First-principles data

bare W(110) versus methylated amorphous SiO2 (SiOCH model) with 2.8 Si-CH3 per nm² and 1.4 OH per nm², initial uptake of pentakis(dimethylamido)tantalum after the inhibitor aniline (100 Pa; a layer with a one-molecule gap in each cell wherever it stays), precursor at 10 Pa
functional: transition-state theory on optB88-vdW//r²SCAN+rVV10 (no better than guessing on published processes)
remark: r2SCAN+rVV10 missed its lab check on sticking probabilities; first steps on ideal surfaces, not a film's selectivity; one patch of a glass that a learned potential made; the limits are for a further step that takes 1 s or no time; the slab may have a lower form; this approach missed its lab check on selectivity; uptake on SiOCH is rough; uptake on W(110) is rough
lower bound on log10(r_uptake on W(110) / r_uptake on SiOCH) at 150 °C: -7.4
lower bound on log10(r_uptake on W(110) / r_uptake on SiOCH) at 250 °C: -10.2
lower bound on log10(r_uptake on W(110) / r_uptake on SiOCH) at 350 °C: -12.1
upper bound of log_10(r_W(110)/r_SiOCH), r = uptake rate, at 150 °C: -5.6
upper bound of log_10(r_W(110)/r_SiOCH), r = uptake rate, at 250 °C: -6.5
upper bound of log_10(r_W(110)/r_SiOCH), r = uptake rate, at 350 °C: -7.0